{"compound": "CuAgZn2", "space_group": "I-4m2", "method": "r²SCAN", "real permittivity ε′ at 633 nm": -15, "ε2 at 633 nm": 13}
{"compound": "CeGa2Al2", "space_group": "I4/mmm", "method": "r²SCAN", "real permittivity ε′ at 633 nm": 1.3, "ε2 at 633 nm": 24}
{"compound": "CaYGa4", "space_group": "I-4m2", "method": "r²SCAN", "real permittivity ε′ at 633 nm": 4.0, "ε2 at 633 nm": 14}
{"compound": "Ni2AuAl", "space_group": "Pmmn", "method": "r²SCAN", "real permittivity ε′ at 633 nm": -4.0, "ε2 at 633 nm": 18}
{"compound": "La5ZnGa4", "space_group": "P4/mmm", "method": "r²SCAN", "real permittivity ε′ at 633 nm": -2.5, "ε2 at 633 nm": 24}
{"compound": "Y2Pd5Ag", "space_group": "I4/mmm", "method": "r²SCAN", "real permittivity ε′ at 633 nm": 13, "ε2 at 633 nm": 25}
{"compound": "terbium trialuminide (TbAl3)", "space_group": "R-3m", "method": "r²SCAN", "real permittivity ε′ at 633 nm": 2.5, "ε2 at 633 nm": 28}
{"compound": "Ba2SrPt7B2", "space_group": "R-3m", "method": "r²SCAN", "real permittivity ε′ at 633 nm": -3.0, "ε2 at 633 nm": 16}
{"compound": "LaIr2In7", "space_group": "I4/mmm", "method": "r²SCAN", "real permittivity ε′ at 633 nm": -8.1, "ε2 at 633 nm": 17}
{"compound": "Ba6AgIn5", "space_group": "Cmmm", "method": "r²SCAN", "real permittivity ε′ at 633 nm": -7.6, "ε2 at 633 nm": 15}
{"compound": "La4BiPSe2", "space_group": "P2/m", "method": "r²SCAN+rVV10", "real permittivity ε′ at 633 nm": 7.3, "ε2 at 633 nm": 3.6}
{"compound": "Ca3Zn4Al2", "space_group": "C2/m", "method": "r²SCAN", "real permittivity ε′ at 633 nm": -12, "ε2 at 633 nm": 17}
{"compound": "ordered ZnGa2.25Al2.75", "space_group": "Cmmm", "method": "r²SCAN", "real permittivity ε′ at 633 nm": -46, "ε2 at 633 nm": 29}
{"compound": "La2CoZnN", "space_group": "P4/mmm", "method": "r²SCAN", "real permittivity ε′ at 633 nm": -3.5, "ε2 at 633 nm": 17}
{"compound": "ZnIn2Ga", "space_group": "R3m", "method": "r²SCAN", "real permittivity ε′ at 633 nm": -31, "ε2 at 633 nm": 29}
{"compound": "HfMnAl5", "space_group": "P4/mmm", "method": "r²SCAN", "real permittivity ε′ at 633 nm": -2.2, "ε2 at 633 nm": 24}
{"compound": "ScZr2Cu4Si4", "space_group": "Immm", "method": "r²SCAN", "real permittivity ε′ at 633 nm": 9.0, "ε2 at 633 nm": 22}
{"compound": "HfNi4P2", "space_group": "P4_2/mnm", "method": "r²SCAN", "real permittivity ε′ at 633 nm": -2.1, "ε2 at 633 nm": 11}
{"compound": "Au3In3Sb", "space_group": "R-3", "method": "r²SCAN", "real permittivity ε′ at 633 nm": -22, "ε2 at 633 nm": 18}
{"compound": "Ba5Cd2Sb5F", "space_group": "Cmcm", "method": "r²SCAN+rVV10", "real permittivity ε′ at 633 nm": 15, "ε2 at 633 nm": 6.7}
{"compound": "Sc2TaFe", "space_group": "P4mm", "method": "r²SCAN", "real permittivity ε′ at 633 nm": -0.79, "ε2 at 633 nm": 16}
{"compound": "Sc2Ir5Ge", "space_group": "Pbam", "method": "r²SCAN", "real permittivity ε′ at 633 nm": 13, "ε2 at 633 nm": 23}
{"compound": "Nb2IrGa", "space_group": "Pmmm", "method": "r²SCAN", "real permittivity ε′ at 633 nm": 4.0, "ε2 at 633 nm": 21}
{"compound": "YAgIn3", "space_group": "I4mm", "method": "r²SCAN", "real permittivity ε′ at 633 nm": -3.6, "ε2 at 633 nm": 31}